Computed values

crystal & symmetry & case & theory & remark & surface energy σ [J m⁻²] \\
\hline
Pt8PdAl2 & C2/m & (100) surface, 13.3 Å film & PBEsol & - & 2.14 \\
monoclinic FePt & C2/m & (100) surface, 13.0 Å thick film & r²SCAN & - & 1.84 \\
monoclinic CoCrP$_{2}$ & P2$_{1}$/m & (001) surface, 11.6 Å thick film & HSE03 & doubtful: it includes the strain energy of another functional's geometry & 2.16 \\
tetragonal Pb$_{4}$SSe$_{4}$Sn & I4/m & (100) surface, 4.8 Å thick film & PBEsol & - & 0.44 \\
hexagonal Co$_{6}$Si$_{6}$Ta & P6/mmm & (10-11) surface, 10.9 Å thick film & BEEF-vdW & doubtful: it includes the strain energy of another functional's geometry & 2.24 \\
NaTmS2O8 & P21/m & (010) surface, 3.4 Å film & CHGNet 0.3.0 (machine-learned potential) & - & 0.36 \\
orthorhombic ordered CdS$_{0.5}$Te$_{0.5}$ & Pmn2$_{1}$ & (100) surface, 6.5 Å thick film & PET-OMAD-S+D3(BJ) (machine-learned potential) & - & 0.55 \\
monoclinic Cu$_{2}$GeHgSTe$_{3}$ & Cm & (010) surface, 8.5 Å thick film & r²SCAN & - & 0.38 \\
Pt8Ge & I4/mmm & (100) surface, 8.3 Å film & r²SCAN+SOC & doubtful: it includes the strain energy of another functional's geometry & 1.60 \\
BaZn2AlGe & I4mm & (100) surface, 13.3 Å film & PBEsol & - & 0.87 \\
orthorhombic AuBa$_{2}$Cu & Amm2 & (010) surface, 4.5 Å thick film & PBEsol & - & 0.54 \\
rhombohedral Ge$_{2}$Ru$_{3}$V$_{2}$ & R3m & (11-20) surface, 4.1 Å thick film & r²SCAN & - & 2.12 \\
trigonal Pd$_{2}$Pt$_{7}$ & P-31m & (0001) surface, 20.3 Å thick film & MS-PBEl & doubtful: it includes the strain energy of another functional's geometry & 1.64 \\
orthorhombic BiLiSr & Pnma & (100) surface, 8.1 Å thick film & PBEsol & doubtful: the cells may differ in a second way, such as a distortion that only some of them made, so their differences needn't come from the stated change & 0.79 \\
orthorhombic ordered In$_{0.8}$Al$_{0.2}$As$_{0.2}$Sb$_{0.8}$ & Imm2 & (100) surface, 9.0 Å thick film & r²SCAN+D3(BJ)-ATM+SOC & doubtful: it includes the strain energy of another functional's geometry & 0.58 \\
LaMnSbO6 & P312 & (11-20) surface, 5.1 Å film & SevenNet-l3i5 (machine-learned potential) & - & 0.93 \\